{"compound": "Ba2ZrSnO6", "space_group": "P4/mmm", "method": "PBEsol", "a-axis lattice constant [angstrom]": 4.163, "lattice constant c [angstrom]": 8.256, "ρ [g/cm³]": 6.737, "mean NN distance [angstrom]": 2.237}